Simulation summary

* Na substituting for W in amorphous W$_{39}$Si$_{23}$N$_{38}$, average over sites: RPBE on r²SCAN geometries (remark: not checked against measurements; a learned potential made the glass; only 2 sites gave a value; sites were chosen for an easy hop of the host's atom) E$_m$ into a neighbouring V_W 0.59 eV
* interface-adjacent O interstitial in the Al$_2$SiO$_5$/GaN(0001) heterostructure, 1.3 Å into the GaN from interface 2, the N face, (000-1), of GaN against Al2SiO5, bonded to 4 Ga at charge +2, bonded to 3 Ga at charge -2: HISS (remark: one site in one model; a metastable level in HSE06; includes a wider rearrangement of the stack; the defect moves or rebonds away from this site; its depth differs with its charge; the same calculation in HSE06 missed its lab check) (+2/+1) charge transition level above the VBM of GaN 1.97 eV
* Hf(N(CH3)2)2(NH2)Cp adsorbed on Hf/N-terminated HfN(100): RPBE//rev-vdW-DF2 (remark: the same calculation in rev-vdW-DF2 missed its lab check) formation energy referenced to solid Hf and gas-phase CH$_4$, NH$_3$ and H$_2$ 8.41 eV
* reaction Ir(EtCp)(chd)* → Ir(cyclo[C(CHCH3)CHCHCHCH])(chd)* + H* on Ir(211) precovered with 5.5 H per nm², 1.82 nm² cell, chd: 1,3-cyclohexadiene: optB88-vdW//rev-vdW-DF2 (remark: the same calculation in rev-vdW-DF2 missed its lab check on clean surfaces' barriers; the clean surface's value is doubtful) ΔE$_a$,app (covered − clean), with gas-phase reference states 1.90 eV
* zinc-blende CdTe (F-43m), P on Te's site next to interstitial H, in its lowest form at each charge: r²SCAN (remark: not checked against measurements) relaxation volume in charge state 0 -4.6 Å³, formation energy sensitivity to equibiaxial tensile strain in the (001) plane for the defect with charge 0, ∂E$_{form}$/∂ε 8 meV/%, strain derivative of the defect formation energy for uniaxial stress along [110] (tensile strain positive), charge state 0, minimum over defect orientations 0 meV/%, strain sensitivity of the defect formation energy under [110] uniaxial tensile stress, signed maximum over orientations (q = 0) 7 meV/%
* OH/H$_2$O-terminated GaN(0001) (3:1, one ligand on every top Ga) after HF adsorption at 3.8 nm⁻², 1.05 nm² supercell: rev-vdW-DF2//r²SCAN+rVV10 (remark: a rebuilt layer, which a real surface needn't reach; the polar slab has an unscreened field; the starting surface has a lower form) E$_{vac}$(modified) − E$_{vac}$(unmodified), each relative to the potential deep in the slab 0.72 eV
* elementary step CH$_3$CH$_2$OH* → CH$_2$CH$_2$OH* + H* on O-covered Mo(110) with 10.7 preadsorbed O atoms per nm², supercell area of 1.12 nm²: harmonic transition-state theory on RPBE//rev-vdW-DF2 (remark: the layer rearranges into a lower form than its reference; the layer has a lower arrangement that the search missed; the layer rearranges into a higher form than its reference, and a lower one may exist) base-10 logarithm of the per-site reverse rate constant in s⁻¹ at 300 °C and unit coverages 6.5
* indium zinc oxide (amorphous, 1 In per 5 Zn), O atom (bonded to 1 In and 3 Zn; 3.78 Å from the defect) at an O vacancy holding one H (charge +1; as H on metal; the missing O was bonded to 2 In and 2 Zn; nearest metals Zn at 2.0 Å, Zn at 2.0 Å, In at 2.2 Å, In at 2.9 Å and Zn at 3.2 Å): r²SCAN (remark: such values missed their lab check; a learned potential made the glass) ¹⁷O NMR quadrupolar coupling parameter C_Q 2.69 MHz, asymmetry η$_Q$ of the quadrupole coupling tensor 0.06
* aqueous cleavage of the Ge-O bond of GeH2(GeH3)-OH (a cluster model of germanium) by F⁻, plus 3 explicit H2O, etchant conc. 1 M, proceeding associatively: r²SCAN-D4/SMD//B3LYP-D4 (remark: this method missed its lab check; rough, as its top isn't a saddle) log10 of the reaction rate per bond in 1/s from the Eyring equation at 25 °C with 1 M etchant -1.0
* cubic La$_2$O$_3$, Pt$_\text{La}$ center, 24d Wyckoff site with 6 oxygen neighbors, average site–O distance 2.45 Å: r²SCAN (remark: the spin is unsure) unpaired electron count at charge +4 3, unpaired electron count at charge +3 2, unpaired electron count at charge +2 1, unpaired electron count at charge +1 0.0, unpaired electron count at charge 0 1, unpaired electron count at charge -1 0.0
* 4H-SiC, Al$_\text{C}$ center, quasi-cubic (k) C site, total magnetic moment 1 μB for q = +2 and 2 μB for q = +1, metastable configuration for q = +1: DD-r²SCAN (remark: the same atoms are lower as another defect; the spin is unsure; such values missed their lab check) ΔE$_{rel}$ at q = +2, initial geometry q = +1 0.65 eV, Huang-Rhys parameter for charge state +2, from the relaxed geometry of charge state +1 16, effective mode energy in charge state +2, one-dimensional +2/+1 configuration coordinate 36 meV, ΔE$_{rel}$ at q = +1, initial geometry q = +2 1.08 eV, Huang-Rhys parameter for charge state +1, from the relaxed geometry of charge state +2 37, effective mode energy in charge state +1, one-dimensional +2/+1 configuration coordinate 27 meV
* hydroxylated wurtzite ZnO(0001), with 5.6 bridging OH per nm², surface O atom (bonded to H and Zn, and to Zn of the adsorbate; 0.6 Å above the adsorbate-free surface's top heavy atom) beside the adsorbed product of the step O-ZnEt* + N2O → O-Zn(OEt)* + N2 (earlier: ZnEt2 binds at O-H and loses Et as C2H6), coverage 0.92 per nm²: r²SCAN ΔSCF on r²SCAN+rVV10 geometries (remark: its lab check passed, but had no case like this; the slab has an unscreened polarization field; the product may have lower forms) core-hole screening contribution to the O 1s BE shift relative to the substrate signal 1.23 eV
* tetragonal MoSi$_2$ (No. 139), Hf diffusion by exchange with a vacancy, substituting for Mo, as a complex with a vacant Mo site: optB86b-vdW on r²SCAN geometries (remark: not checked against measurements; may not be converged with the cell's size) impurity–vacancy binding energy (positive if attractive) 0.09 eV
* tetragonal SrTiO3 (I4/mcm), Au on Ti's site, net spin 0 μB at charge +1 and 1 μB at charge 0: HISS (remark: one charge is never the lowest (negative U); depends on the cell's size; may include a distortion of the host itself; such values missed their lab check) vertical transition energy for radiative electron capture, initial charge state +1 0.18 eV, E$_{abs}$ for electron photoemission to the conduction band from q = 0 (vertical) 3.21 eV, vertical emission energy for radiative hole capture at charge state 0 0.84 eV, vertical photoionisation energy for hole release from charge state +1 3.88 eV
* h-BN, nearest-neighbor B$_\text{N}$–O$_\text{N}$ pair, at the measured lattice, charge 0, spin 1/2, about C1 symmetry, nucleus: N with 3 B at 1.44 to 1.45 Å, 3.27 Å from the atom with the most spin, the higher in isotropic coupling's size of 2 such: r²SCAN on HSE06 geometries (remark: in a test radical the isotropic part was over 25% off the all-electron value) ¹⁴N isotropic hyperfine coupling constant 4.74 MHz, dipolar hyperfine coupling T of ¹⁴N (A∥ = A$_{iso}$ + 2T) 1.15 MHz
* chlorine substituting for oxygen in amorphous gallium zinc oxide with Ga:Zn = 1:2, Fermi level at the CB minimum, reservoirs ½Cl$_2$ and ½O$_2$: DD-PBE0 (remark: a learned potential made the glass; not checked against measurements; some of its traps are shallow in r2SCAN, and may ionise in a larger cell) σ of the defect formation energy E^f over all sampled sites for q = -1 0.60 eV
* hydroxylated (101) face of α-cristobalite SiO$_2$ with 4.9 OH nm⁻² present as single silanols, band of the C-H stretch of CH bonded to two C and Ru (4 modes per cell) at the reacting site before the step O-Ru(EtCp)* + N2H4 → O-Ru(NHNH2)* + EtCpH (earlier: Ru(EtCp)(dmpd) binds at O-H and loses dmpd as Hdmpd; dmpd = 2,4-dimethylpentadienyl), 1.6 nm² surface cell: r²SCAN+rVV10 mean length of the bonds involved in the stretch 1.082 angstrom, Cartesian interatomic force constant along the bond 33.5 eV/Å²
* 2H-stacked MoTe$_2$ (P63/mmc) in which sulfur substitutes for 1% of the tellurium atoms (impurity density 2.6×10²⁰ cm⁻³), bulk layered compound, periodic impurities in the neutral charge state, lattice vectors from r2SCAN+rVV10 before doping, SOC off: r²SCAN on r²SCAN+rVV10 geometries (remark: not checked against measurements) E$_c$(K) − E$_{CBM}$ in the undoped host 0.138 eV, doping-induced change in the K conduction-valley energy relative to the CBM -0.018 eV, depth of the valence valley at K below the valence band edge in the undoped host 0.071 eV, Δ(E$_{VBM}$ − E_K) of the valence valley at K on doping 0.014 eV
* bare rutile GeO$_2$(110), ordered monolayer of the amine C10H6F17N (R-NH2 → RNH2*, R = 1H,1H,2H,2H-perfluorodecyl), packing density 3.74 molecules/nm², 2 per supercell: r²SCAN+rVV10 on rev-vdW-DF2 geometries (remark: not checked against measurements; sensitive to the slab's thickness) reaction energy per molecule relative to the uncoated surface and gas-phase molecules (negative = favorable) -2.51 eV
* W diffusion along the (21-31) twin boundary in hcp Ru: RPBE (remark: the same calculation in r2SCAN missed its lab check) solute segregation energy from the preferred site in bulk ruthenium (negative for binding) -0.20 eV
* sapphire (Al$_2$O$_3$), Mo$_\text{i}$ center, total spin moment of 1 μB in the +5 charge state and 2 μB in the +4 charge state: HISS (remark: the same atoms are lower as another defect; an unsure charge correction; such values missed their lab check) vertical transition energy for radiative electron capture, initial charge state +5 7.41 eV, vertical photoionisation energy for hole release from charge state +5 2.04 eV
* unsupported 6-cation-layer Hf$_{0.5}$Zr$_{0.5}$O$_2$ (001) slab cleaved from the tetragonal P42/nmc phase, indexed using lattice parameters 3.6, 3.6 and 5.2 Å, Hf planes alternating with Zr planes, 2 exchange(s) of type O → 2 F per 26 Å² on each of the two surfaces: r²SCAN+rVV10 (remark: not checked against measurements; it may have no barrier to the lower form; only metastable) surface excess stress parallel to the cell edge of length 5.06 Å (positive values indicate tension) -0.70 N/m, surface stress perpendicular to the 5.06 Å cell edge (tensile positive) -5.91 N/m, absolute off-diagonal component of the surface stress tensor, with one axis along the 5.06 Å cell edge 0.35 N/m
* amorphous InGaZnO_x (In/Ga/Zn molar ratio 4/1/1), O atom (bonded to 3 In and 1 Zn; 3.12 Å from the defect) at an O vacancy (charge +2; the missing O was bonded to 3 In and 2 Zn; nearest metals In at 2.3 Å, Zn at 2.5 Å, In at 2.5 Å, Zn at 2.5 Å and In at 2.6 Å): r²SCAN (remark: such values missed their lab check; a learned potential made the glass; includes a lasting rearrangement of the glass) ¹⁷O NMR quadrupolar coupling parameter C_Q 1.96 MHz, asymmetry η$_Q$ of the quadrupole coupling tensor 0.78
* lone Co atom adsorbed on Cu(110) with both in-plane lattice constants expanded by 3%: r²SCAN+rVV10 (remark: the adatom is metastable, as it's lower once it enters or rearranges the surface) adatom–Cu bond length (shortest) at the most stable site 2.31 angstrom, height above the topmost atom of the clean surface at the most stable adsorption site 1.10 angstrom, Bader charge in the ground-state adsorption site 0.15 e, absolute Hirshfeld spin moment of the adatom at its most stable site 2.05 Bohr magnetons